Calculated properties

* Ga10Ni2ScY in Pmmm, #47: DFT (LDA) density of states within about 0.4 eV of the Fermi level 0.360 states/eV per atom
* CrAgRb2F6 in Fm-3m, #225, -3% strain along the [110] axis, no transverse cell relaxation: DFT-PBE net moment 0.3 μB per atom
* SnTiPbSrS6 in F-43m, #216: MACE-MPA-0 (machine-learned potential) lowest optical phonon at the zone centre (negative if imaginary) -148.5 cm⁻¹
* ThGeO4 in I41/amd, -2% uniaxial strain along [100]: DFT-r2SCAN (remark: without LO-TO splitting) top optical phonon 842 cm⁻¹